Computed values

formula; symmetry; case; functional; remark; result
α-quartz SiO2; P3221, #154; C–S defect pair (C_Si–S_O), in its lowest form at each charge; DFT-r2SCAN; not checked against measurements; "ΔV_rel (q = +1, EF = EV) 0.2 Å3; charge-state +1 relaxation volume, Fermi level pinned to the conduction band edge 15.1 Å3"
α-Al2O3; R-3c; S on O's site, in its lowest form at each charge; DD-r2SCAN; not checked against measurements; "relaxation volume of the defect with charge 0 13.6 Å3; slope of the defect formation energy versus biaxial strain in the (001) plane (tensile positive) for charge state 0 -372 meV/%; minimum ∂E_form/∂ε over orientations, uniaxial tension along [100] with lateral relaxation, charge state 0 -132 meV/%; strain sensitivity of the defect formation energy under [100] uniaxial tensile stress, signed maximum over orientations (q = 0) -130 meV/%"
HfO2; Pca21; Y on Hf's site next to a vacancy of O, in its lowest form at each charge; DD-r2SCAN; not checked against measurements; "ΔV_rel (q = +1, EF = EV) 5.2 Å3; charge-state +1 relaxation volume, Fermi level pinned to the conduction band edge 7.0 Å3; biaxial strain coefficient of the formation energy ((001) plane, tensile strain positive) in charge state +1, Fermi energy at the valence-band maximum -56 meV/%; rate of change of formation energy with axial tensile strain, stress applied along [100] only, charge +1, electron chemical potential at the valence band maximum -36 meV/%"
4H-SiC; -; F–Si defect pair (F_C–Si_C), in its lowest form at each charge; DFT-r2SCAN; not checked against measurements; "relaxation volume of the defect with charge 0 20.8 Å3; slope of the defect formation energy versus biaxial strain in the (001) plane (tensile positive) for charge state 0 -313 meV/%; minimum ∂E_form/∂ε over orientations, uniaxial tension along [100] with lateral relaxation, charge state 0 -205 meV/%; strain sensitivity of the defect formation energy under [100] uniaxial tensile stress, signed maximum over orientations (q = 0) 10 meV/%"
Ta; P42/mnm, #136; B at an interstitial site (B_i), most stable site, B next to 7 Ta; DFT-r2SCAN; rough, from a coarse k-mesh; relaxation volume 7.4 Å3
A-type La2O3; -; Hf–Hf defect pair (Hf_La–Hf_La), in its lowest form at each charge; DFT-r2SCAN; not checked against measurements; "relaxation volume of the defect with charge 0 -6.0 Å3; slope of the defect formation energy versus biaxial strain in the (001) plane (tensile positive) for charge state 0 212 meV/%; minimum ∂E_form/∂ε over orientations, uniaxial tension along [100] with lateral relaxation, charge state 0 -47 meV/%; strain sensitivity of the defect formation energy under [100] uniaxial tensile stress, signed maximum over orientations (q = 0) 84 meV/%"
GaN; -; Zn–Li defect pair (Zn_Ga–Li_i), in its lowest form at each charge; DD-r2SCAN; not checked against measurements; "relaxation volume of the defect with charge 0 5.6 Å3; slope of the defect formation energy versus biaxial strain in the (001) plane (tensile positive) for charge state 0 -120 meV/%; minimum ∂E_form/∂ε over orientations, uniaxial tension along [100] with lateral relaxation, charge state 0 -43 meV/%; strain sensitivity of the defect formation energy under [100] uniaxial tensile stress, signed maximum over orientations (q = 0) -34 meV/%"
monoclinic ZrO2; P21/c; Ti on Zr's site next to interstitial F, in its lowest form at each charge; DFT-r2SCAN; not checked against measurements; "ΔV_rel (q = -1, EF = EV) -2.2 Å3; charge-state -1 relaxation volume, Fermi level pinned to the conduction band edge -2.3 Å3; biaxial strain coefficient of the formation energy ((001) plane, tensile strain positive) in charge state -1, Fermi energy at the valence-band maximum 101 meV/%; rate of change of formation energy with axial tensile strain, stress applied along [100] only, charge -1, electron chemical potential at the valence band maximum 30 meV/%"